Computed values

1. Mo(110), with half a layer of O in threefold hollows (2×1), surface Mo atom (bonded to O and 10 Mo, and to N of the adsorbate; 0.9 Å below the adsorbate-free surface's top heavy atom; one of 2 alike) beside reacted ZrCp(NMe2)3 (split into C9H17N2Zr (on Mo and O) and C2H6N (on Mo)), coverage 0.89 per nm²: r²SCAN ΔSCF on r²SCAN+rVV10 geometries (remark: its lab check passed, but had no case like this; other products may be lower) binding energy Eb of the molybdenum 3d5/2 level with respect to the Fermi energy after calibration to one experimental line 228.06 eV, Mo 3d5/2 binding energy shift relative to the substrate peak 0.16 eV, initial-state term of ΔEB(Mo 3d5/2) relative to the substrate line 0.34 eV, final-state (screening) contribution to the Mo 3d5/2 binding energy shift from the substrate line -0.18 eV